formula, space group, case, theory, remark, specific surface energy [J/m²]
Ca1 Sc1 Se2(100), P4/nmm, 4.0 Å slab, r2SCAN+rVV10, -, 0.93
MgCd4S3Te2, I-4m2, "(100) surface, 6.5 Å film", PBEsol, -, 0.39
Fe1 Sn4(101), P4/mcc, 8.5 Å slab, HSE06, doubtful: it includes the strain energy of another functional's geometry, 0.04
Mg1 Mo2 Si2(100), P4/mbm, 6.6 Å slab, HSEsol, doubtful: it includes the strain energy of another functional's geometry, 2.96
Ca1 Cu2 P2 Sr1(11-20), P-3m1, 4.0 Å slab, r2SCAN+rVV10, -, 1.20
Ba2SiO4, P21/m, "(010) surface, 8.5 Å film", r2SCAN+D4, -, 0.73
Cs1 K1 Na2 Te2(11-20), P-3m1, 10.7 Å slab, WC, doubtful: it includes the strain energy of another functional's geometry, 0.32
Mo1 Ni3(001), Pmmn, 4.4 Å slab, AM05, doubtful: it includes the strain energy of another functional's geometry, 2.67
Sr3Au2Ga4, C2/m, "(010) surface, 6.7 Å film", MACE-MPA-0 (machine-learned potential), -, 0.75
Ga2 Ge1 Se1(110), I-42d, 4.0 Å slab, HSE06, -, 0.45
Mo1 O4 Zr1(110), I41/amd, 8.8 Å slab, PBEsol, -, 1.53
Cl3 Tl1 Zn1(001), C2/m, 14.6 Å slab, PET-MAD-S 1.6 (machine-learned potential), -, 0.08
In2PAs, Pca21, "(100) surface, 10.9 Å film", GAM, doubtful: it includes the strain energy of another functional's geometry, 0.35
In1 Sc1 Zn1(11-20), P63mc, 8.9 Å slab, PBEsol, -, 1.41
Lu1 P1 Pt1(11-20), P-6m2, 8.1 Å slab, PBEsol, -, 1.64
Pd4Au3Al, I4/mmm, "(100) surface, 8.2 Å film", PBEsol, -, 1.55